Simulation summary

crystal  space group  case  functional  enthalpy of formation [eV/atom]
Ir1 Pt1 W2  P2/m  2:2 superlattice  DFT-PBEsol  -0.32
O2 Pb3 Sn2 Sr3  R-3m  2:2 superlattice  DFT-PBEsol  -0.98